## In9GaSn2 in P4/mmm, neutral Ga-on-In antisite (site 3 of 4), 24-atom cell, from the pure elements
hybrid DFT (HSE06) results
remark: doubtful: it includes the strain energy of another functional's geometry
E_f: 0.07 eV

## cubic perovskite thallium manganese chloride, neutral thallium-site vacancy, 30-atom cell, from the pure elements
hybrid DFT (HSE06) results
remark: doubtful: it includes the strain energy of another functional's geometry
E_f: 3.30 eV

## Li2BiSbTe4 in P2/m, neutral Sb-on-Bi antisite, 32-atom cell, from the pure elements
r²SCAN+D3(BJ)-ATM results
remark: doubtful: it includes the strain energy of another functional's geometry
E_f: 0.44 eV

## tetragonal LuCr₄Al₈ in I4/mmm, tetragonal, neutral chromium-on-aluminum antisite defect (14-fold site), 26-atom cell, from the pure elements
DFT (PBEsol) results
E_f: 1.07 eV

## SrMgPt2Si2 in P-3m1, neutral Sr vacancy, 54-atom cell, from the pure elements
hybrid DFT (HSE06) results
remark: doubtful: it includes the strain energy of another functional's geometry
E_f: 3.82 eV

## orthorhombic Sc₃Ni₄Ge₄ in Immm, orthorhombic, neutral nickel-on-germanium antisite defect (9-fold site), 33-atom cell, from the pure elements
hybrid DFT (HSE06) results
remark: doubtful: it includes the strain energy of another functional's geometry
E_f: 1.81 eV

## rhombohedral AgSn₂TeSe₃ in R3̄m, rhombohedral, neutral interstitial nitrogen, 28-atom cell, from the pure elements
DFT-LDA results
remark: doubtful: it includes the strain energy of another functional's geometry
E_f: 1.00 eV

## Mo6PtGa in Pm-3, neutral Ga-on-Mo antisite, 32-atom cell, from the pure elements
DFT (r2SCAN) results
E_f: 0.75 eV

## orthorhombic Mo₄C₃Si in Pmm2, orthorhombic, neutral silicon-on-carbon antisite defect (site 3 of 3), 32-atom cell, from the pure elements
DFT (PBEsol) results
E_f: 0.44 eV

## rhombohedral Ti₅Al₂CN₂ in R3̄m, rhombohedral, neutral carbon-site vacancy, 40-atom cell, from the pure elements
DFT (PBEsol) results
E_f: 3.01 eV

## tetragonal LaTi₂Ir₂ in I4/mmm, tetragonal, neutral iridium-on-titanium antisite defect, 25-atom cell, from the pure elements
DFT (r2SCAN) results
E_f: 0.79 eV

## tetragonal ordered Sr₀.₇₅Ca₀.₂₅F₂ in I4/mmm, tetragonal, neutral fluorine self-interstitial, 48-atom cell, from the pure elements
r²SCAN+D3(BJ) results
E_f: 0.49 eV

## tetragonal Pt₈Cu in I4/mmm, tetragonal, neutral interstitial hydrogen, 27-atom cell, Pt-rich
DFT (PBEsol) results
E_f: 0.35 eV

## Ta2Mo3CrC6 in P3m1, neutral Ta vacancy (site 1 of 2), 48-atom cell, from the pure elements
PET-MAD-S 1.6 (machine-learned potential) results
E_f: 4.82 eV

## monoclinic RbFeSe₂ in C2/c, monoclinic, neutral rubidium-site vacancy, 32-atom cell, from the pure elements
MACE-MPA-0 (machine-learned potential) results
E_f: 2.23 eV

## trigonal MgCd₅STe₅ in P3m1, trigonal, neutral sulfur-on-tellurium antisite defect (site 2 of 5), 36-atom cell, from the pure elements
DFT (PBEsol) results
E_f: -0.41 eV